DFT results

Formula & Symmetry & Case & Functional & Remark & Result \\
\hline
Ga1 Sb1 & F-43m & hydrogen interstitial at a coherent twin boundary (CTB) lying on (111), a rotation twin, charge +1 & r²SCAN & - & Bader charge of H at the lowest-energy site in the fault -0.38 e; d$_{min}$(H–X) at the minimum-energy site in the fault, X = any neighbouring atom 1.775 Å; hydrogen Bader net charge away from the fault (bulk-like site) -0.38 e; nearest-neighbor distance of H far from the fault 1.768 Å \\
slab model of the orthorhombic Pca21 ZrO$_{2}$ (111) surface (free-standing, 5 cation layers) & - & polar axis c, with 1 H2O taken up on each face per 46 Å² cell & r²SCAN on r²SCAN+rVV10 geometries & the same calculation in r2SCAN+rVV10 missed its lab check; includes the effect of the field from its faces' net charge; it may have no barrier to the lower form; only metastable & mean H$_{2}$O uptake energy per molecule, relative to the adsorbate-free film (negative if downhill) -1.533 eV \\
Hf$_{0.5}$Zr$_{0.5}$O$_{2}$ in the monoclinic P21/c structure, cation sublattice 12.5% occupied by W and 6.25% vacant to compensate the dopant charge & - & stress-free, one quasi-random Zr14Hf12W4O64 cell & r²SCAN+rVV10 & - & lattice angle β 99.6 deg; cell volume normalised by the number of cation sites 34.40 Å³ \\
AlHF$_{2}$(ads) → AlF$_{2}$(ads) + H(ads) on Al-terminated RuAl(100) & - & - & rev-vdW-DF2 & this method puts whole depositions too far uphill & reaction energy E$_{rxn}$, non-interacting separate adsorbates 0.69 eV \\